{"formula": "CsFeNa2O3", "sg": "Cmcm", "xc": "r²SCAN+U", "average volume per atom [Å³/atom]": 15.9}
{"formula": "InSTe", "sg": "P2_1/c", "xc": "r²SCAN+rVV10", "average volume per atom [Å³/atom]": 28.1}